MS-B86bl gives the (001) surface of TiAl (space group I41/amd) (8.7 Å film) a mean density of states in a window of roughly ±0.2 eV centred on EF of 0.784 states/eV per atom.

PBEsol predicts that Mo_W (q = 0) in VWMoRu (space group F-43m) (32-atom cell, from the pure elements) has an E_f of 0.06 eV.

PBEsol gives a neutral Ga vacancy (site 2 of 5) in Ga5AlN5As (space group P3m1) (48-atom cell) an average outward breathing displacement of the defect's nearest neighbours of 0.073 Å and a largest host-atom relaxation distance of 0.812 Å.

LDA predicts that a neutral Ga-on-Al antisite (next to 3 P and 1 Sb) in Ga3Al2P2Sb3 (space group R3m) (30-atom cell) has a mean density of states in a window of roughly ±0.4 eV centred on EF of 0.046 states/eV per atom.

HSE06 predicts that the (100) surface of Cu5Zn2Al (space group I4/mmm) (3.7 Å film) has a calculated energy band gap of 0.00 eV.

HSE06 gives Al substituting for B (site 1 of 4) in FeNi5B6 (space group Amm2) (1 in 18) a mean density of states in a window of roughly ±0.4 eV centred on EF of 0.188 states/eV per atom, a DOS spin polarization near EF of 4.92 %, a cell spin magnetic moment of 6.011 Bohr magnetons and a largest local magnetic moment (spin contribution) of 2.321 Bohr magnetons.

optB86b-vdW predicts that Sb substituting for S (site 4 of 5) in W3MoS5Te3 (space group P1) (1 in 10) (remark: doubtful: it includes the strain energy of another functional's geometry) has a substitution energy of 2.45 eV.

PBEsol gives the (110) surface of Ta2Ru3 (space group I4/mmm) (4.5 Å film) a work function of 4.48 eV.

r²SCAN gives As_i (q = 0) in Ga4Al4P5As3 (space group Pmm2) (32-atom cell) (remark: doubtful: the cell, or its vacuum, may be too small for this result) a largest host-atom relaxation distance of 1.303 Å.

r²SCAN predicts that Pt4NiPd3Ge4 (space group I-42m) has a mass density of 13.32 g/cm3, a mean distance to the closest neighbouring atom of 2.435 Å, a unit cell dimension a of 5.335 Å, a lattice parameter c of 12.69 Å, an average distance from Ni to its 12 nearest neighbors of 2.685 Å and an average distance from Pd to its 12 nearest neighbors of 2.727 Å.

PBEsol predicts that Fe substituting for Cu in Ca3Ni4Cu4 (space group I-42m) (1 in 12) has a substitution energy of 0.89 eV.

HSE06 gives V3Rh2Pt (space group P4/mmm) (remark: doubtful: it includes the strain energy of another functional's geometry) a formation energy per atom of -0.53 eV/atom.

BEEF-vdW gives a neutral Ag vacancy in Ag6InGa8 (space group R-3) (30-atom cell) a mean density of states in a window of roughly ±0.4 eV centred on EF of 0.306 states/eV per atom.

PBEsol predicts that v_Mo (q = 0) in Sc3MoN4 (space group P2/c) (32-atom cell) has a mean density of states in a window of roughly ±0.4 eV centred on EF of 0.216 states/eV per atom.

r²SCAN gives the (010) surface of LaBrI2 (space group P21/m) (11.4 Å film) a surface formation energy of 0.29 J/m^2.

r²SCAN predicts that PdAgSn2 (space group P-3m1) has a mean density of states in a window of roughly ±0.2 eV centred on EF of 0.339 states/eV per atom and a mean Fermi velocity ⟨vF⟩ of 10.21 10⁵ m/s.

SG4 predicts that the (11-20) surface of ScNi2Sb (space group P63/mmc) (10.5 Å film) has a work function of 4.15 eV.

r²SCAN gives v_Cr (q = 0) in ZrCrB (space group P4/nmm) (24-atom cell, from the pure elements) an E_f of 2.77 eV.

mTASK gives a 2D slab of ZrTi2SnSe8 a calculated widest band gap in the vicinity of the Fermi level of 0.521 eV and a calculated E_LUMO − E_HOMO of 0.521 eV.

r²SCAN predicts that Ge_Si in ZrCoSi (space group Pnma) (25% Ge) has a mean density of states in a window of roughly ±0.4 eV centred on EF of 0.658 states/eV per atom.

r²SCAN+SOC predicts that Ru_Al (q = 0) (site 1 of 2) in Ti5Ru8Al3 (space group P2/m) (32-atom cell) has a mean density of states in a window of roughly ±0.4 eV centred on EF of 0.424 states/eV per atom.

PBEsol gives Au_i (q = 0) in AuCu2GaTe4 (space group I-42m) (32-atom cell) a mean density of states in a window of roughly ±0.4 eV centred on EF of 0.454 states/eV per atom.

r²SCAN predicts that v_Sn (q = 0) (site 2 of 2) in La12InSn3 (space group P4/mmm) (32-atom cell) has an average outward breathing displacement of the defect's nearest neighbours of 0.041 Å and a largest host-atom relaxation distance of 0.130 Å.

HSE06 predicts that Sn_Ta (site 3 of 3) in HfTa5C6 (space group C2/m) (1 in 15) (remark: doubtful) has a mean density of states in a window of roughly ±0.4 eV centred on EF of 0.212 states/eV per atom.

HSE06 gives the (100) surface of Cd5HgTe6 (space group C2) (6.9 Å film) a calculated Eg^dir of 2.056 eV.

rMS-RPBEl gives Sn substituting for Si (site 2 of 2) in B3Si (space group Imma) (1 in 8) a substitution energy of 1.13 eV.

HISS predicts that Ga substituting for Ge in α-cristobalite GeO2 (space group P41212) (1 in 8) has a calculated widest band gap in the vicinity of the Fermi level of 4.975 eV, a calculated E_LUMO − E_HOMO of 0.880 eV, a cell spin magnetic moment of 1 Bohr magnetons and a largest local magnetic moment (spin contribution) of 0.396 Bohr magnetons. Experimentally, undoped GeO2 (rutile, P42/mnm) has an optical gap of 5.35 eV (direct-allowed transition).

OFR2 predicts that the (10-10) surface of Rh3Sn (space group P63/mmc) (14.5 Å film) has a work function of 4.60 eV.

r²SCAN+rVV10 predicts that Pb_Sc in Sc3GaO6 (space group R-3) (1 in 12) has a substitution energy of 8.24 eV.

HSE06 predicts that HfNiZn11 (space group P-1) has a mean density of states in a window of roughly ±0.4 eV centred on EF of 0.242 states/eV per atom.

LDA predicts that SrCaMo2O8 (space group I-4) has an effective mass of electrons of 2.80 m_e.

PBEsol gives the (100) surface of YMnPdSi2 (space group I-4m2) (4.0 Å film) a mean density of states in a window of roughly ±0.2 eV centred on EF of 0.872 states/eV per atom and a largest local magnetic moment (spin contribution) of 3.096 Bohr magnetons.